When In4GaSb5 (Imm2) is calculated with PET-OMAD-S (machine-learned potential), the bulk modulus K is 41 GPa.
We ran GGA-PBEsol on cubic perovskite CaHfO3 (Pm-3m) (remark: doubtful) and found that its mh* (harmonic average over directions) is 1.313 mₑ.